formula, case, functional, remark, result
an O vacancy near the interface of Al2O3 on GaN(0001), "3.8 Å into the amorphous Al2O3 from interface 2, the N face, (000-1), of GaN against Al2O3, at a site bonded to 4 Al", r²SCAN, one site in one model; one charge is only metastable; the glass itself may hold the carrier; the same calculation in HSE06 missed its lab check, transition level above valence band of GaN (+1/0) 2.60 eV
O vacancy near the SiO2/polar-GaN interfaces, "2.5 Å deep in a-SiO2 on Ga-face GaN (0001), interface 1, 2 Si neighbours", TASK, one site in one model; a metastable level in HSE06; a lower state of another sort isn't counted; the defect moves or rebonds away from this site; a charge may be bound only by the small cell; the same calculation in HSE06 missed its lab check, transition level above valence band of GaN (+2/+1) 2.04 eV